Simulation summary

We ran r2SCAN+D4 on ThOHCl (R-3m) and found that its hole mass (harmonic mean over directions) is 0.973 m_e.
When WMoS2Se2 (P-6m2) is calculated with BEEF-vdW (remark: doubtful), the hole mass (harmonic mean over directions) is 1.066 m_e.
When Be3Zn2S5 (R3m) is calculated with r2SCAN+D3(BJ)-ATM, the hole mass (harmonic mean over directions) is 0.587 m_e.
When Cd3SSeTe (P3m1) is calculated with mTASK, the hole mass (harmonic mean over directions) is 0.347 m_e.
We ran BEEF-vdW on Pb4AtI7 (Cm) (remark: doubtful) and found that its hole mass (harmonic mean over directions) is 2.094 m_e.
We ran r²SCAN on CaPdO3 (P6322) (remark: doubtful) and found that its hole mass (harmonic mean over directions) is 3.090 m_e.
We ran HSE06 on Ra2SeF2 (I4/mmm) (remark: doubtful) and found that its hole mass (harmonic mean over directions) is 0.880 m_e.
When LaScO3 (P-6m2) is calculated with LDA (VWN), the hole mass (harmonic mean over directions) is 1.509 m_e.